Computed values

Q: What does r²SCAN+rVV10 give for anti-Th3P4-type Sb3Y4?
A: The average QTAIM atomic volume of Y is 18.0 Å^3 and the average QTAIM atomic volume of Sb is 40.6 Å^3.

Q: What does r2SCAN meta-GGA give for monoclinic Ca3Ce2P6Ti [#12]?
A: The average QTAIM atomic volume of Ca is 13.8 Å^3, the average QTAIM atomic volume of Ce is 19.3 Å^3, the average QTAIM atomic volume of Ti is 10.7 Å^3 and the average QTAIM atomic volume of P is 30.8 Å^3.

Task: estimate the r2SCAN meta-GGA result for Sc4FeAu3 [P4/mmm].
Answer: average QTAIM atomic volume of Sc 11.1 Å^3, average QTAIM atomic volume of Fe 22.6 Å^3 and average QTAIM atomic volume of Au 27.4 Å^3

Q: What does r2SCAN meta-GGA give for tetragonal CaIrLa2Sr [#123]?
A: The average QTAIM atomic volume of Sr is 36.4 Å^3, the average QTAIM atomic volume of Ca is 19.3 Å^3, the average QTAIM atomic volume of La is 43.3 Å^3 and the average QTAIM atomic volume of Ir is 47.7 Å^3.

Task: estimate the r²SCAN+rVV10 result for C20H14CdN16S2 [P-1].
Answer: average QTAIM atomic volume of Cd 15.0 Å^3, average QTAIM atomic volume of C 9.0 Å^3, average QTAIM atomic volume of N 14.3 Å^3, average QTAIM atomic volume of H 5.4 Å^3 and average QTAIM atomic volume of S 31.6 Å^3

Q: What does r2SCAN meta-GGA give for orthorhombic CaPt5Si2 [#71]?
A: The average QTAIM atomic volume of Ca is 13.0 Å^3, the average QTAIM atomic volume of Pt is 20.2 Å^3 and the average QTAIM atomic volume of Si is 9.1 Å^3.

Task: estimate the r2SCAN meta-GGA result for monoclinic Au3NiSn6 [#14].
Answer: average QTAIM atomic volume of Ni 14.4 Å^3, average QTAIM atomic volume of Au 24.4 Å^3 and average QTAIM atomic volume of Sn 22.7 Å^3

Task: estimate the r2SCAN meta-GGA result for TaGe [Immm].
Answer: average QTAIM atomic volume of Ta 16.4 Å^3 and average QTAIM atomic volume of Ge 18.3 Å^3